Computed values

Crystal	Symmetry	Theory	Magnetic moment [μ_B/atom]
VMn2Rh	P4/mmm, no. 123	DFT-r2SCAN	1.06
SrFeRuAs2	I-4m2, no. 119	DFT-r2SCAN	0.00
CeYH2I4	P-6m2, no. 187	r²SCAN+rVV10	0.12
K3CeCu2Cl9	C2/m, no. 12	r²SCAN+rVV10	0.10
Ce2RuZn4	P4/nmm	DFT-r2SCAN	0.00
Tl3Pb2NpSe6	C2/m, no. 12	r²SCAN+rVV10	0.00
ThPuS2	R-3m	DFT-r2SCAN	0.00
Rb2CrU2S6	C2/m, no. 12	r²SCAN+rVV10	0.73
V3CrFe2	Cmmm, no. 65	DFT-r2SCAN	0.19
NaMn3O8	C2/m, no. 12	r²SCAN+U	0.50
Cs2AgPtO4	Amm2, no. 38	DFT-r2SCAN	0.00
KLuCoO3	Cmcm, no. 63	r²SCAN+U	0.00
Sc3Al	P63/mmc, no. 194	DFT-r2SCAN	0.41
Hf8MnCo2	C2/m	DFT-r2SCAN	0.00
Ag2PbNiCl8	P2/m, no. 10	r²SCAN+U+rVV10	0.00
Ca3Ce2PuP6	C2/m, no. 12	DFT-r2SCAN	0.00
CrTi4S8	C2/m, no. 12	DFT-r2SCAN	0.00
Rb4NaNp3S8	R-3m, no. 166	r²SCAN+rVV10	0.62
Ag5HgCl12	P-1, no. 2	r²SCAN+rVV10	0.00
NaCo2(SeO4)2(OH)·H2O	Cm, no. 8	r²SCAN+U	0.00
EuC6	P63/mmc	DFT-r2SCAN	0.00
BaSrNiF6	P-31c	r²SCAN+U	0.22
RhCu6Au2	Amm2, no. 38	DFT-r2SCAN	0.05
Mg2InUS6	R3, no. 146	DFT-r2SCAN	0.10
UPu2N4	Pbam	DFT-r2SCAN	1.43
AgMgPt2O6	Cmmm, no. 65	DFT-r2SCAN	0.00
Co5Pt2	C2/m, no. 12	DFT-r2SCAN	1.47
ScZr4Cu	P4/mmm, no. 123	DFT-r2SCAN	0.00
CrRh3Pt12	P4/mmm, no. 123	DFT-r2SCAN	0.14
Ba2BiCu4O8	Cmmm	DFT-r2SCAN	0.00
ScTi2Te4	C2/m	r²SCAN+rVV10	0.00
Sr3AcV2O8	C2, no. 5	r²SCAN+U	0.00